1. Ruddlesden-Popper dibarium stannate: WC (remark: doubtful) hole mass (harmonic mean over directions) 1.712 m_e
2. CaF2 (Fm-3m), at 20 GPa: GLLB-SC hole mass (harmonic mean over directions) 2.108 m_e